Calculations on Pd4Cu5As [No. 12] with DFT-r2SCAN yield a mean interband ε2 from 800 to 2500 nm of 44.